Task: estimate the PBE+D3(BJ) result for Ca2Mg2OF6 [Pmmn] (+2% biaxial strain in the (001) plane, other dimensions held) (remark: doubtful).
Answer: hole conductivity effective mass (directional harmonic mean) 9.335 m0

Task: estimate the DFT (PBEsol) result for BaPbSn2O6 [P4/mmm] (+2.4% shear strain between [100] and [001]) (remark: doubtful).
Answer: hole conductivity effective mass (directional harmonic mean) 1.191 m0

Task: estimate the DFT (PBEsol) result for Mg3ZnO4 [Pm-3m] (+0.75% shear strain between [001] and [110]) (remark: doubtful).
Answer: hole conductivity effective mass (directional harmonic mean) 0.941 m0

Task: estimate the GFN1-xTB (tight binding) result for BN [P-6m2] (+4.5% biaxial strain in the (0001) plane, other dimensions held) (remark: doubtful).
Answer: hole conductivity effective mass (directional harmonic mean) 2.017 m0

Q: What does DFT (LDA) give for Hf2SnSiO8 [I-4m2] (-3% biaxial strain in the (001) plane)?
A: The hole conductivity effective mass (directional harmonic mean) is 1.323 m0, the E(ε) − E(0) is 27.40 meV atom⁻¹ and the mean in-plane stress σ∥ (positive = tensile) is -13.14 GPa.

Task: estimate the AM05 result for AgLi3H8N4 [I-4] (+3% biaxial strain in the (001) plane).
Answer: hole conductivity effective mass (directional harmonic mean) 2.529 m0, E(ε) − E(0) 2.026 meV atom⁻¹ and mean in-plane stress σ∥ (positive = tensile) 1.150 GPa

Q: What does DFT (PBE) give for Ba3HfTi2O9 [Amm2] (+2% uniaxial strain along [001]) (remark: doubtful)?
A: The hole conductivity effective mass (directional harmonic mean) is 1.716 m0.

Q: What does DFT (PBEsol) give for InAlSb2 [P-4m2] (+1% uniaxial strain along [100], other dimensions held)?
A: The hole conductivity effective mass (directional harmonic mean) is 0.070 m0, the E(ε) − E(0) is 0.835 meV atom⁻¹ and the stress along the uniaxial loading direction (positive for tension) is 0.844 GPa.

Task: estimate the DFT (LDA) result for Ba3In2O6 [I4/mmm] (-2.4% biaxial strain in the (100) plane).
Answer: hole conductivity effective mass (directional harmonic mean) 1.042 m0

Task: estimate the rev-vdW-DF2 result for Sn2AsBr [Pmn2_1] (+2% biaxial strain in the (010) plane, other dimensions held).
Answer: hole conductivity effective mass (directional harmonic mean) 0.396 m0, E(ε) − E(0) 3.933 meV atom⁻¹ and mean in-plane stress σ∥ (positive = tensile) 1.077 GPa

Task: estimate the rev-vdW-DF2 result for a 2D slab of TiS2 (on the lattice of SnS2) (remark: doubtful).
Answer: hole conductivity effective mass (directional harmonic mean) 0.991 m0

Q: What does GLLB-SC give for GeSiO4 [Cmmm] (at 8 GPa)?
A: The hole conductivity effective mass (directional harmonic mean) is 1.361 m0.